DFT results

[transition-state theory on r2SCAN+rVV10 with PBEsol's prefactor] single Rh adatom at an A-type step on Rh(111) with Sn in every other edge site (remark: this method missed its lab check on barriers; the slab's magnetism may be an artefact; the added element's arrangement is assumed; the prefactor is assumed, and may be tenfold off; only a scale, as the barrier is under 3 kT): single-path rate of terrace migration by hopping at 250 °C = 4.8e+11 s⁻¹, single-path rate of terrace migration by hopping at 400 °C = 7.8e+11 s⁻¹